{"compound": "freestanding (010)-oriented HfO2 thin film 4 cation layers thick, cut from the ferroelectric orthorhombic Pca2_1 phase", "system": "in-plane variable-cell relaxation, area A taken as cut, bare surfaces, polar axis ∥ [001]", "method": "r²SCAN+rVV10", "remark": "not checked against measurements", "effective coordination number (ECoN) of cation layer 1, counted from the surface (average of the two surfaces)": 5.4, "effective coordination number (ECoN) of cation layer 2, counted from the surface (average of the two surfaces)": 6.8}
{"compound": "ZrSi2", "space_group": "Cmcm, #63", "system": "Zr_Si–V_Si defect complex", "method": "r2SCAN", "remark": "this method missed its lab check on diffusion in compounds", "effective energy of formation of the defect at 300 °C, stoichiometric crystal [eV]": 4.39}
{"compound": "uncovered (110) face of tungsten", "system": "surface W atom (bonded to H and 10 W; level with the adsorbate-free surface's top heavy atom; one of 2 alike) beside reacted HCl (split into Cl (on W) and H (on W)), 0.88 nm⁻² coverage", "method": "r²SCAN+rVV10", "remark": "other products may be lower", "r(W-H) [Å]": 1.92, "shortest W–W bond [Å]": 2.66, "largest bond length d(W–W) [Å]": 3.18}
{"compound": "the gas-phase dissociative ionization e⁻ + MgCp(SMe) → MgCp⁺ + SMe + 2 e⁻", "method": "B2GP-PLYP-D3(BJ)//ωB97X-D3(BJ)", "remark": "not checked against measurements", "thermochemical threshold at 0 K [eV]": 9.81}
{"compound": "pristine TiN (100) facet", "system": "C atom (bonded to 3 H and N; one of 8 alike) of intact adsorbed Zr(NMe2)4, 0.86 nm⁻² coverage", "method": "r²SCAN on r²SCAN+rVV10 geometries", "remark": "the hole is probably overscreened in this small cell", "final-state partial charge on C from Bader analysis, including the charge of the core hole [e]": -0.81, "Bader electrons gained by the adsorbate upon core-hole creation (overestimates the charge transfer)": 0.63}
{"compound": "Sr-doped tetragonal (P42/nmc) HfO2 with Sr on 6.25% of cation sites and compensating vacancies on 3.12% of O sites", "system": "zero stress, one Hf30Sr2O62 special quasirandom structure (SQS)", "method": "HSE06", "remark": "not checked against measurements; the tetragonal cell is distorted, and is tetragonal only on average", "calculated E_gap (counting any defect levels) [eV]": 5.93}
{"compound": "an isolated pair of neutral Y and In atoms", "system": "lowest electronic state found, relative to the separate atoms", "method": "scalar-relativistic PBE0", "remark": "not checked against measurements", "pair potential V(r) at r = 1.3 Å [eV]": 68.01, "pair potential V(r) at r = 1.4 Å [eV]": 46.88, "pair potential V(r) at r = 1.5 Å [eV]": 32.29, "pair potential V(r) at r = 1.6 Å [eV]": 22.27, "pair potential V(r) at r = 1.8 Å [eV]": 10.56, "pair potential V(r) at r = 2 Å [eV]": 4.645}
{"compound": "ZrO2 in the tetragonal P42/nmc structure with Y replacing 6.25% of the cations and F replacing 3.12% of the anions", "system": "zero stress, one Zr30Y2O62F2 special quasirandom structure (SQS)", "method": "LDA", "remark": "not checked against measurements", "direction-averaged optical permittivity": 5.45}
{"compound": "gas-phase reaction SnH3(OH) → SnH2 + H2O", "method": "transition-state theory on r²SCAN-D4//PBE0-D3(BJ)", "remark": "not checked against measurements", "common logarithm of the unimolecular rate coefficient in the high-pressure limit (s⁻¹), 200 °C": -7.3, "common logarithm of the unimolecular rate coefficient in the high-pressure limit (s⁻¹), 300 °C": -3.7, "common logarithm of the unimolecular rate coefficient in the high-pressure limit (s⁻¹), 400 °C": -1.1}
{"compound": "reaction C2H5* → CH3CH* + H* on Ru/Si-terminated CsCl-type RuSi(110)", "method": "RPBE//rev-vdW-DF2", "ETS − EIS, with the adsorbed reactant as initial state [eV]": 1.05}
{"compound": "uncovered (0001) face of ruthenium", "system": "C atom (in C2H5N; bonded to 3 H and N) of the adsorbed product of the step NMe2* → MeN=CH2* + H* (earlier: NMe2 is adsorbed alone), 0.99 nm⁻² coverage", "method": "RPBE ΔSCF on r²SCAN+rVV10 geometries", "remark": "its lab check passed, but had no case like this; the product may have lower forms", "C 1s core-level binding energy (CLBE, Fermi-level reference, aligned to one measured peak) [eV]": 284.96}
{"compound": "an O vacancy near the interface of amorphous SiO2 on amorphous InGaZnO4 (model 2)", "system": "0.5 Å into the amorphous SiO2 from interface 2, at a site bonded to 1 Si + 2 Zn, Fermi level at the VBM of amorphous InGaZnO4, against O2 molecules", "method": "r2SCAN", "remark": "one site in one model; includes a wider rearrangement of the stack; not checked against measurements", "formation energy, charge state 0 [eV]": 4.92}
{"compound": "Sr3In4Pb", "space_group": "Cmcm, #63", "system": "r²SCAN geometry, a < b < c setting", "method": "r2SCAN", "ρ₀λ product along a (constant mean free path approximation) [×10⁻¹⁶ Ω m²]": 52.9, "(ρ₀λ)_b, constant mean free path [×10⁻¹⁶ Ω m²]": 86.5, "(ρ₀λ)_c, constant mean free path [×10⁻¹⁶ Ω m²]": 135, "ρ0λ from the directionally averaged conductivity in the constant-mean-free-path approximation [×10⁻¹⁶ Ω m²]": 79.2}
{"compound": "InH3(C2H4) → InH3 + C2H4 (gas phase)", "method": "PBE0-D3(BJ)//ωB97X-D3(BJ)", "remark": "not checked against measurements", "bond dissociation energy (BDE) at 0 K [eV]": 0.35}
{"compound": "β-Si3N4(0001) termination carrying 6.0 NH2 + 6.0 NH per nm²", "system": "Si atom (in Cl5Si2; bonded to 2 Cl and Si, and to N of the surface) of the adsorbed product of the step N-H* + Si2Cl6 → N-Si(SiCl3)Cl2* + HCl (SiCl3 = trichlorosilyl), 0.67 nm⁻² coverage", "method": "r²SCAN ΔSCF on r²SCAN+rVV10 geometries", "remark": "its lab check passed, but had no case like this; the product may have lower forms", "Si 2p3/2 XPS binding energy referred to the vacuum level of the surface before adsorption and calibrated to a single measured peak [eV]": 106.61, "Si 2p3/2 binding energy shift relative to the substrate peak [eV]": 1.94, "initial-state contribution to the substrate-referenced silicon 2p3/2 binding-energy shift [eV]": 1.97, "ΔBE_final(Si 2p3/2) vs. substrate peak [eV]": -0.03}
{"compound": "Al(N(CH3)2)2Br adsorbed on the Al-terminated Al3Ti(110) surface", "method": "detailed balance with unit sticking on rev-vdW-DF2", "remark": "this method missed its lab check on binding energies", "log10(k_des/s⁻¹) at 200 °C": -9.9, "log10(k_des/s⁻¹) at 300 °C": -4.7, "log10(k_des/s⁻¹) at 400 °C": -1.1}